DFT results

a Ga dangling bond (backed by three N) near the interface of SiO2 on the polar faces of Al0.25Ga0.75N, 0.6 Å into the Al0.25Ga0.75N from interface 1, the metal face, (0001), of Al0.25Ga0.75N against SiO2, total charge 0, reaction: among the atoms of Ga-H + HF, a step that breaks Ga-H and F-H and forms Al-F and H-H / r²SCAN+rVV10 (remark: one path at one site in one model; an end point may not be fully relaxed; not checked against measurements) / FS energy vs. lone neutral passivated center and HF(g) -1.44 eV